## Ga2TeSe (space group P3m1), P3m1 order with 17% unlike pairs
PBEsol+D3(BJ) results
remark: doubtful: it includes the strain energy of another functional's geometry
energy relative to the P3m1 order with 0% unlike pairs: -0.013 meV/atom

## In4TeSe2S (space group P3m1), P3m1 order with 25% unlike pairs
r²SCAN+rVV10 results
remark: doubtful: it includes the strain energy of another functional's geometry
energy relative to the P3m1 order with 0% unlike pairs: -0.538 meV/atom